{"compound": "AlCoMn2Sc2", "space_group": "No. 12", "method": "DFT-PBEsol", "net spin moment [μB per atom]": 0.29}
{"compound": "In2MnMo3C2", "space_group": "No. 156", "method": "DFT-PBEsol", "net spin moment [μB per atom]": 0.21}
{"compound": "CoIrAl2", "space_group": "P4/mmm", "system": "2 + 2 superlattice", "method": "DFT-HSE06", "net spin moment [μB per atom]": 0.12}
{"compound": "AmOCl", "space_group": "No. 129", "method": "DFT-HSE06", "net spin moment [μB per atom]": 2.00}
{"compound": "NbRuSr2O6", "space_group": "No. 225", "method": "OFR2", "net spin moment [μB per atom]": 0.10}
{"compound": "Ni4Fe", "space_group": "No. 87", "experiment": "Ni0.8Fe0.2 (alloy, Fm-3m): saturation moment per atom = 1 μB", "method": "DFT-PBEsol", "net spin moment [μB per atom]": 1.02}
{"compound": "Fe3CuBi2Sb2Te4", "space_group": "Pm", "system": "1 + 1 superlattice", "method": "DFT-PBEsol", "remark": "not the ground state", "net spin moment [μB per atom]": 0.60}
{"compound": "Ce2Se2BrCl", "space_group": "No. 115", "system": "(1+1) SL", "method": "PBEsol+U", "net spin moment [μB per atom]": 0.33}
{"compound": "Mn2Co4AlGe", "space_group": "P4/mmm", "system": "1 + 1 superlattice", "method": "PBEsol+SOC", "net spin moment [μB per atom]": 1.12}
{"compound": "GdRbSeS", "space_group": "No. 10", "method": "MGGAC", "net spin moment [μB per atom]": 1.75}
{"compound": "CrMnS4", "space_group": "No. 164", "system": "(2+2) SL", "method": "HLE17", "net spin moment [μB per atom]": 0.83}
{"compound": "MnPtSe4", "space_group": "C2/m", "method": "rMGGAC", "net spin moment [μB per atom]": 0.51}